DFT results

manganese ditelluride (space group Cmcm, orthorhombic), point defect Teᵢ⁰, in the manganese-rich limit, using a cell of 24 atoms by r2SCAN+rVV10 (remark: doubtful: it includes the strain energy of another functional's geometry) → formation enthalpy 3.2 eV
Zr3Se2Te4 (space group P-3m1), neutral Zr vacancy (next to 6 Te), 36-atom cell, from the pure elements by SG4 (remark: doubtful: it includes the strain energy of another functional's geometry) → formation enthalpy 5.0 eV
B₂PAs (space group Cm, monoclinic), point defect As_P⁰, 36-atom supercell under +1.2% (101̄0) biaxial strain ({211} of the parent cubic lattice), pure-element chemical potentials by r²SCAN (remark: doubtful: it includes the strain energy of another functional's geometry) → formation enthalpy 0.7 eV
Nb-Co-Ni compound NbCo₄Ni (space group F4̄3m, cubic), point defect V_Nb⁰, 24-atom supercell, referenced to the pure elements by LDA (remark: doubtful: it includes the strain energy of another functional's geometry) → formation enthalpy 5.6 eV
Nb₆WC₂N₅ (space group P1, triclinic), point defect V_Nb⁰ (site 5 of 6), 28-atom supercell, referenced to the pure elements by GGA-PBEsol → formation enthalpy 5.3 eV
Ti-Co-Al compound Ti₂Co₄Al₃ (space group P3̄m1, trigonal), point defect V_Co⁰ (14-fold site), 36-atom supercell, referenced to the pure elements by SevenNet-0 (machine-learned potential) → formation enthalpy 1.1 eV
HfTiInN (hafnium titanium indium nitride) (space group P3̄m1, trigonal), point defect Hf_Ti⁰, 32-atom supercell, referenced to the pure elements by r2SCAN+SOC (remark: doubtful: it includes the strain energy of another functional's geometry) → formation enthalpy 0.2 eV
Nb₅Ge₂Sb (space group I4/mcm, tetragonal), point defect Hᵢ⁰, 32-atom supercell, referenced to the pure elements by vdW-DF3-opt2 (remark: doubtful: it includes the strain energy of another functional's geometry) → formation enthalpy -0.6 eV
In7N2PAs4 (space group Imm2), neutral P interstitial, 28-atom cell, from the pure elements by HSE (remark: doubtful: it includes the strain energy of another functional's geometry) → formation enthalpy 0.4 eV
CaPb₄S₅ (calcium lead sulfide) (space group I4/m, tetragonal), point defect V_S⁰ (next to 2 Ca and 4 Pb), 40-atom supercell, referenced to the pure elements by r²SCAN → formation enthalpy 3.2 eV
PbCdSeTe (space group P1, triclinic), point defect Te_Cd⁰ (site 2 of 3), 36-atom supercell, referenced to the pure elements by rVV10 → formation enthalpy 1.4 eV
InGaAs₂ (indium gallium arsenide) (space group R3, rhombohedral), point defect V_In⁰ (site 2 of 2), 32-atom supercell, referenced to the pure elements by r²SCAN → formation enthalpy 2.5 eV
Y3CoAl3Sn2 (space group P31m), neutral Al vacancy, 27-atom cell, from the pure elements by HSE (remark: doubtful: it includes the strain energy of another functional's geometry) → formation enthalpy 2.2 eV
Sc4RhZnGa2 (space group R-3m), neutral Ga-on-Rh antisite, 32-atom cell, from the pure elements by LDA (remark: doubtful: it includes the strain energy of another functional's geometry) → formation enthalpy 0.4 eV
Ta₃NbV₂C₆ (tantalum niobium vanadium carbide) (space group P4mm, tetragonal), point defect v_V⁰ (site 2 of 2), 48-atom supercell, referenced to the pure elements by PET-OMat-S (machine-learned potential) → formation enthalpy 3.7 eV
Ti₂MnFeRh₂Al₂ (space group P4̄m2, tetragonal), point defect Mn_Ti⁰, 32-atom supercell, referenced to the pure elements by GGA-PBEsol (remark: doubtful: the run may have ended in a false, metastable or unconverged electronic or spin state) → formation enthalpy 1.4 eV
Hf₆VSb₂ (hafnium vanadium antimonide) (space group P31m, trigonal), point defect v_Hf⁰ (14-fold site), 27-atom supercell, referenced to the pure elements by r²SCAN → formation enthalpy 1.0 eV
SrGa2O4 (space group I-42d), neutral Sr vacancy, 28-atom cell, from the pure elements by HSE (remark: doubtful: it includes the strain energy of another functional's geometry) → formation enthalpy 10.4 eV
Sc₃RuGa₃Ge₂ (scandium ruthenium gallium germanide) (space group P31m, trigonal), point defect Ga_Ge⁰, 54-atom supercell, referenced to the pure elements by HSE (remark: doubtful: it includes the strain energy of another functional's geometry) → formation enthalpy 0.3 eV
Mg-Pt-Sn compound MgPt₆Sn (space group P4/mmm, tetragonal), point defect V_Sn⁰, 32-atom supercell, referenced to the pure elements by MS0 (remark: doubtful: it includes the strain energy of another functional's geometry) → formation enthalpy 3.3 eV
barium bismuth oxyborate (space group C2/m, monoclinic), point defect V_Bi⁰, 42-atom supercell, referenced to the pure elements by HSE → formation enthalpy 5.5 eV
magnesium germanide (space group P31m, trigonal), point defect V_Ge⁰ (site 2 of 2), in the germanium-rich limit, using a cell of 27 atoms by MACE-MPA-0 (machine-learned potential) → formation enthalpy 1.2 eV
Sr₂NiAuN (strontium nickel gold nitride) (space group P4/mmm, tetragonal), point defect V_N⁰, 30-atom supercell, referenced to the pure elements by HSE (remark: doubtful: it includes the strain energy of another functional's geometry) → formation enthalpy 2.4 eV
Sr₂RuPt₃Ge₄ (strontium ruthenium platinum germanide) (space group P4̄m2, tetragonal), point defect V_Pt⁰ (5-fold site), 30-atom supercell, referenced to the pure elements by r²SCAN → formation enthalpy 2.0 eV